Computed values

Calculations on MgSn2Se3 in Immm, orthorhombic with PBEsol yield a cell volume per atom of 24.7 Å³ per atom.

Calculations on PtMoSe4 in C2/m, monoclinic with rVV10 yield a softest optical mode frequency at q = 0 (negative if unstable) of -40.15 1/cm.

With OFR2, we obtain for HgGeBi2 in I-42d, tetragonal (remark: doubtful: it includes the strain energy of another functional's geometry) an E_f of 0.20 eV atom⁻¹.

With HSE06, we obtain for Cs4Mg2Cd2BiSb3 in Fmm2 (at 1.5 GPa) a computed bandgap energy of 0.64 eV.

Calculations on Ba2Y2Sn2O in I4/mmm, tetragonal with HSE06 (remark: doubtful: it includes the strain energy of another functional's geometry) yield an E_f of -1.52 eV atom⁻¹.

With optB88-vdW, we obtain for FeSn4 in P4/mcc, tetragonal ((001) plane strained biaxially by +1%) a density of states within about 0.2 eV of the Fermi energy of 0.434 states/eV per atom.

Calculations on BaMgSeSO8 in R3, rhombohedral (under 5 GPa pressure) with CHGNet 0.3.0 (machine-learned potential) yield a cell volume per atom of 12.8 Å³ per atom.

Calculations on W2MoVTe8 in P3m1, trigonal ((0001) plane strained biaxially by +0.75%) with HSE06 yield a highest spin moment of any atom of 1.452 μ_B.